Q: What does GGA-PBEsol give for Nb4SnAuC2 [C2/m] (remark: doubtful: the cell and its end members may not have kept one structure)?
A: The energy of mixing from Nb2AuC and Nb2SnC in the P63/mmc structure is -48.59 meV/atom.